[r2SCAN meta-GGA] cubic C6 Cr23 in Fm-3m, Rh substitutional on Cr (3-fold site), substituted fraction x = 1/23: electronic DOS in a window of about ±0.4 eV centered on the Fermi energy = 0.815 states/eV per atom